Calculated properties

ωB97M-V/SMD//B3LYP-D4 gives Si–N bond scission in aqueous Si(NH2)3-NHBH2, a molecular model of SiBN, by H2O with the aid of H3PO4 (3 further explicit waters, etchant at 1 mol/L, associative path) (remark: this method missed its lab check) a Gibbs free energy of TS4 relative to the separated reactants (Si-O formation, H transfer) at 25 °C of -13.6 kJ mol⁻¹, a ΔG(INT4) vs. separated reactants (adduct, 25 °C) of -88.0 kJ mol⁻¹, a ΔG (separated reactants → TS5, H transfer, T = 25 °C) of -17.2 kJ mol⁻¹, a Gibbs free energy at 25 °C of adduct intermediate Int5 referenced to the infinitely separated reactants of -20.5 kJ mol⁻¹, a ΔG‡ of the Si-N bond-breaking transition state TS6 with respect to the separated reactants at 25 °C of -10.3 kJ mol⁻¹ and a Gibbs free energy change from the separated reactants to the product complex at 25 °C of -128.3 kJ mol⁻¹.
ωB97M-V/C-PCM//B3LYP-D4 predicts that the Si–N scission of a water-solvated silicon nitride cluster (Si(NH2)3-NHSi(OH)3) by HF in combination with the H3O⁺ cation (3 further explicit waters, etchant at 1 mol/L, its parts already together, associative path) (remark: this method missed its lab check; in ωB97M-V/SMD it lies below a neighboring minimum, so is no barrier from that side) has a Gibbs free energy of the fourth transition state (2 H transfers) relative to the separated reactants at 25 °C of -112.0 kJ mol⁻¹ and a ΔG(TS6) vs. separated reactants, H transfer, T = 25 °C of -136.0 kJ mol⁻¹.
r2SCAN-D4/SMD//B3LYP-D4 gives water attack on cluster-modeled SiO2 (SiF3-OSi(OH)3) with Si-O bond rupture in aqueous solution (1 further explicit water, in pure water, associative path) (remark: this method missed its lab check) a G_rel of the 4th TS (Si–O bond-breaking step, 25 °C, separated reactants as reference) of 32.9 kJ mol⁻¹ and a Gibbs free energy change from the separated reactants to the product complex at 25 °C of 20.9 kJ mol⁻¹.
PBE0-D3(BJ)/SMD//B3LYP-D4 gives water attack facilitated by H2SO4(aq) on the SiN_x model cluster Si(NH2)2(OH)-NHSiH3 with rupture of the Si–N bond (3 further explicit waters, etchant at 1 mol/L, its parts already together, associative path) (remark: this method missed its lab check) a Gibbs free energy of the fourth transition state (H transfer) relative to the separated reactants at 25 °C of -62.8 kJ mol⁻¹ and a ΔG(INT4) vs. separated reactants (adduct, 25 °C) of -58.1 kJ mol⁻¹.
ωB97M-V/C-PCM//B3LYP-D4 predicts that the aqueous-phase oxidation of Zn(OH)(H2O)2-TeH (a model cluster for ZnTe) with Br2 at the Zn-Te bond (3 further explicit waters, etchant at 1 mol/L, multistep oxidation) (remark: this method missed its lab check; the vibrations don't confirm a saddle; includes the metal's uptake of water; the metal may hold too few waters) has a Gibbs energy of the fourth transition state relative to the separated reactants (Zn-Br forms and Zn-Te breaks, 25 °C) of -158.1 kJ/mol.
PBE0-D3(BJ)/SMD//B3LYP-D4 gives rupture of the Ta–O bond of TaO(OH)2-OTaO(OH)2 (a molecular model of Ta2O5) on attack by acetic acid in water (3 further explicit waters, etchant at 1 mol/L, a path on which the metal first binds the new group) (remark: this method missed its lab check; includes the metal's uptake of water; the metal may hold too few waters; forms with a further bridge, which can be much lower, were left out) a G_rel of the 4th TS (Ta–O bond-breaking step, 25 °C, separated reactants as reference) of -32.4 kJ mol⁻¹.
ωB97M-V/C-PCM//B3LYP-D4 gives the Si(NH2)3-NH2 + H3PO4 reaction in water (Si–N bond breaking, silicon nitride cluster model) (4 further explicit waters, etchant at 1 mol/L, associative path) (remark: this method missed its lab check) a Gibbs energy change from the isolated reactants to the fourth transition state (silicon–oxygen bond formation) at 25 °C of -6.9 kJ mol⁻¹, a ΔG(INT4) vs. separated reactants (adduct, 25 °C) of -86.3 kJ mol⁻¹, a ΔG (separated reactants → TS5, H transfer, T = 25 °C) of -61.9 kJ mol⁻¹, a Gibbs free energy at 25 °C of adduct intermediate Int5 referenced to the infinitely separated reactants of -98.7 kJ mol⁻¹, a ΔG‡ of the Si-N bond-breaking transition state TS6 with respect to the separated reactants at 25 °C of -54.0 kJ mol⁻¹ and a Gibbs free energy change from the separated reactants to the product complex at 25 °C of -118.1 kJ mol⁻¹.
ωB97M-V/SMD//B3LYP-D4 predicts that HF2⁻-mediated Si–P bond cleavage in SiF3–PH2 in water, a cluster model of phosphorus-doped silicon (3 further explicit waters, etchant at 1 mol/L, associative path) (remark: this method missed its lab check; in ωB97M-V/SMD it lies below a neighboring minimum, so is no barrier from that side) has a G_rel of the 4th TS (Si–P bond-breaking step, 25 °C, separated reactants as reference) of -111.1 kJ mol⁻¹.
r2SCAN-D4/SMD//B3LYP-D4 gives the combined attack of HF and H3O⁺ on a SiF3-OSi(OH)F2 cluster representing SiO2 with Si–O bond rupture in aqueous medium (3 further explicit waters, etchant at 1 mol/L, its parts already together, associative path) (remark: this method missed its lab check) a G_rel of the 4th TS (Si–O bond-breaking step, 25 °C, separated reactants as reference) of 35.3 kJ mol⁻¹.
ωB97M-V/SMD//B3LYP-D4 predicts that aqueous-phase scission of the silicon–oxygen bond in Si(OSiH3)F2-OSiH3 (a molecular model for SiO2) by the F⁻ ion (6 further explicit waters, etchant at 1 mol/L, associative path) (remark: this method missed its lab check) has a Gibbs free energy of the fourth transition state (H transfer) relative to the separated reactants at 25 °C of 16.4 kJ mol⁻¹, a ΔG(INT4) vs. separated reactants (adduct, 25 °C) of 15.8 kJ mol⁻¹, a G_rel of the 5th TS (Si-O bond scission, T = 25 °C, referenced to separated reactants) of 19.4 kJ mol⁻¹ and a Gibbs free energy change from the separated reactants to the product complex at 25 °C of -10.6 kJ mol⁻¹.